Computed values

When BaSrScRuO6 (#216) is calculated with SevenNet-0 (machine-learned potential) (remark: not the ground state), the bulk modulus B is 143 GPa.
When Ag2Te3 (#43) is calculated with MACE-MPA-0 (machine-learned potential), the bulk modulus B is 24 GPa.
When IrBiTe (#31) is calculated with DFT (PBEsol), the bulk modulus B is 117 GPa.
When Rh3Co13 (Cmm2) is calculated with MACE-MPA-0 (machine-learned potential), the bulk modulus B is 206 GPa.